Simulation summary

KNaLiSb (R3m) | PBEsol (remark: doubtful: the gap is so narrow that the bands may be inverted) | mh* (harmonic average over directions): 0.494 mₑ